Simulation summary

According to DFT (r2SCAN), an O atom (bonded to 1 In and 2 Ga; 3.90 Å from the defect) at interstitial H (charge -1; as H on metal; nearest metals In at 1.7 Å, Zn at 2.8 Å, Ga at 3.6 Å and Ga at 3.8 Å) in low-density a-InGaZnO4 model with ρ = 4.75 g·cm⁻³ (remark: such values missed their lab check; a learned potential made the glass; usually not the lowest form at this charge) has a ¹⁷O quadrupolar coupling constant C_Q of 5.46 MHz and an asymmetry parameter of the nuclear quadrupole interaction of 0.33.